MACE-MPA-0 (machine-learned potential) gives Zn3SSe2 (space group Cmc21, No. 36) (-1.5% biaxial strain in the (100) plane) a V/N of 22.2 Å3/atom.